β-Ga2O3(001) slab in vacuum (6 cation layers, bulk space group C2/m), hkl for a 12.2 × 3.0 × 5.8 Å cell, adsorbate-free, in-plane cell optimized, areas quoted as cleaved
functional: r²SCAN+rVV10
remark: the same calculation in HSE06 missed its lab check; the k-mesh can miss a band edge
ionisation energy I from bulk Ev (mean of top and bottom faces): 9.72 eV

amorphous Si3N4 with surface densities of 4.3 NH2 and 4.3 NH per nm², trichloro(cyclopentadienyl)hafnium adsorbed, simulation cell cross-section 1.16 nm²
functional: optB88-vdW//r²SCAN+rVV10
remark: not checked against measurements; one patch of a glass that a learned potential made; the slab has a lower form
E_ads of the molecule (negative = bound): -1.49 eV

AlCl adlayer on the Al/Ni-terminated NiAl(110) surface, cell cross-section 0.94 nm^2
functional: rev-vdW-DF2
remark: lies above a mixture of thinner and denser layers in rev-vdW-DF2
work function at an adsorbate density of 3.2 nm⁻²: 5.57 eV
mean net charge per adsorbate from Bader analysis, coverage 3.2 per nm²: 0.75 e
work function at an adsorbate density of 4.3 nm⁻²: 5.69 eV
mean net charge per adsorbate from Bader analysis, coverage 4.3 per nm²: 0.79 e
work function at an adsorbate density of 5.3 nm⁻²: 4.72 eV
mean net charge per adsorbate from Bader analysis, coverage 5.3 per nm²: 0.82 e

α-cristobalite-type SiO2(101) with 4.9 CH3/nm² attached to surface silicon atoms, surface Si atom (bonded to 3 O, and to O of the adsorbate; 2.3 Å below the adsorbate-free surface's top heavy atom) beside reacted O3 (turned into CH3O3 (with CH3 from the slab, on Si)), surface concentration Γ = 0.61 nm⁻²
functional: PBEsol ΔSCF on r²SCAN+rVV10 geometries
remark: its lab check passed, but had no case like this; other products may be lower
Si 2p3/2 binding energy (referenced to the vacuum level of the adsorbate-free surface, calibrated to one measured line): 107.43 eV
ΔBE(Si 2p3/2) vs. the substrate peak: 0.21 eV

AlN(10-10), outermost Al atoms each bonded to one NH2, outermost N atoms each bonded to one H, reaction N-AlEt2* + NH3 → N-AlEt(NH2)* + C2H6 (co-reactant's ligand exchange; following N-H* + AlEt3 → N-AlEt2* + C2H6; the grafted Al is bonded to one N and one NH2 of the surface), periodic surface cell, 0.93 nm²
functional: transition-state theory on ωB97M-V//r²SCAN+rVV10
remark: r2SCAN+rVV10 missed its lab check on barriers; a higher saddle may lie on the way
log10 of the rate in s⁻¹ per unoccupied site for gas-phase reactant at 1 Torr crossing the barrier at 100 °C: -13.2
log10 of the rate in s⁻¹ per unoccupied site for gas-phase reactant at 1 Torr crossing the barrier at 200 °C: -9.9
log10 of the rate in s⁻¹ per unoccupied site for gas-phase reactant at 1 Torr crossing the barrier at 300 °C: -7.8
log10 of the rate in s⁻¹ per unoccupied site for gas-phase reactant at 1 Torr crossing the barrier at 400 °C: -6.3
log10 k_ads→TS (k in s⁻¹) at 100 °C: -8.0
log10 k_ads→TS (k in s⁻¹) at 200 °C: -3.8

aqueous cleavage of the Si-O bond of Si(OSiH3)2F-OSiH3 (a cluster model of SiO2) by water (helped by NH4⁺), 1 M etchant, 3 more waters treated explicitly, associative channel
functional: ωB97M-V/C-PCM//B3LYP-D4
remark: this method missed its lab check; in ωB97M-V/SMD it lies below a neighboring minimum, so is no barrier from that side
G_rel of the 2nd TS (H transfer, 25 °C, reference: reactants at infinite separation): 72.5 kJ/mol
Gibbs energy ΔG of transition state 3 (hydrogen transfer step) with respect to infinitely separated reactants at 25 °C: 75.8 kJ/mol
fourth transition-state free energy with respect to infinitely separated reactants (silicon–oxygen bond cleavage, 25 °C): 70.2 kJ/mol

gaseous Fe(CO)(NO)2⁻, doublet, anion of: carbonyldinitrosyliron
functional: ωB97X-D3(BJ)
zero-point vibrational energy: 0.559 eV
ω_min (harmonic): 62 cm-1
highest harmonic frequency ω_max: 1974 cm-1

the gas-phase dissociation WO2(OMe) → WO(OMe) + O
functional: B2GP-PLYP-D3(BJ)//ωB97X-D3(BJ)
remark: not checked against measurements
bond dissociation energy (BDE) at 0 K: 7.42 eV

polar orthorhombic (Pca21) HfO2, (001) film at 0% biaxial strain
functional: GGA-PBEsol
remark: not checked against measurements
a-axis lattice constant: 5.228 angstrom
lattice constant b: 5.018 angstrom
lattice constant c: 5.041 angstrom

gas-phase reaction BiH2(hmds) → BiH2 + hmds, hmds: bis(trimethylsilyl)amido
functional: PBE0-D3(BJ)
d(Bi-N) to the leaving ligand in the reactant: 2.150 angstrom
total Wiberg-Mayer bond index to the leaving ligand: 0.83
compliance-based force constant of the bond that breaks: 225 N/m
Σq_Bader over the atoms of the leaving ligand, reactant state: -0.51 e
unrelaxed electronic dissociation energy: 262 kJ/mol

amorphous InZnO_x (In/Zn = 1/3), 54 Zn atoms, pristine structure from quench run 4
functional: r2SCAN meta-GGA
remark: not checked against measurements; a learned potential made the glass
average initial-state Zn 1s binding energy shift of the 45 atoms coordinated by 4 O, relative to the average over all Zn atoms: 0.02 eV
average initial-state Zn 1s binding energy shift of the 8 atoms coordinated by 5 O, relative to the average over all Zn atoms: -0.24 eV

gaseous SeCl(NEtMe), name: chloro(ethylmethylamido)selenium
functional: ωB97M-V//ωB97X-D3(BJ)
Se 4p weight in the hole orbital created by vertical ionization: 78 %
Cl 3p weight in the hole orbital created by vertical ionization: 18 %
RMS radius of the orbital vacated by vertical ionization: 1.7 angstrom

otherwise H-terminated 4H-SiC(0001), reaction Al(CH3)3(g) → Al(CH3)2* + CH3* (dissociative adsorption) at two neighbouring top atoms (bare Si and bare Si), periodic surface cell, 0.98 nm²
functional: RPBE//r²SCAN+rVV10
remark: not checked against measurements; its electronic state is in doubt
binding energy before reaction (negative if bound): 0.31 eV
energy change on going from the separated reactants to the product: -2.18 eV

adsorbate-free (111) surface of CoSi2 with Si/Co/Si as its top three atomic layers, N atom (bonded to H, C and Si, and to Si of the surface) of intact adsorbed SiH2(NHtBu)2, surface concentration Γ = 0.91 nm⁻²
functional: r²SCAN+rVV10
remark: at best metastable, as a reacted form is lower
bond length d(N-H): 1.03 angstrom
bond length d(N-C): 1.55 angstrom
bond length d(N-Si): 1.83 angstrom
nitrogen–silicon bond distance to the surface: 2.11 angstrom
vertical offset Δz from the highest non-H atom of the pre-adsorption surface: 2.3 angstrom

Si0.5Ge0.5(100)-(2×1) slab with every dimer atom bonded to a single F, etch step (*Ge)2(*SiF)GeF + F(g) → (*Ge)2GeF2 + *SiF• (F• breaking the Ge-Si dimer bond, from the Ge side), 1.22 nm^2 surface supercell
functional: rev-vdW-DF2//r²SCAN+rVV10
remark: not checked against measurements; one random arrangement of the alloy
energy change from the separated reactants to the product: -3.38 eV

amorphous In-Ga-Zn oxide (In:Ga:Zn = 1:3:2), In atom (bonded to 6 O; 3.89 Å from the defect) at an O vacancy (charge 0; the missing O was bonded to 1 Ga and 3 Zn; nearest metals Zn at 1.4 Å, Ga at 1.6 Å, Zn at 2.0 Å, Zn at 2.0 Å and Ga at 3.1 Å)
functional: r2SCAN meta-GGA
remark: not checked against measurements; a learned potential made the glass; with the core hole its sign may differ
ΔEB(In 1s, initial state) with respect to the pristine-film In average: -0.19 eV
change in the atom's initial-state In 1s binding energy on introducing the defect: 0.12 eV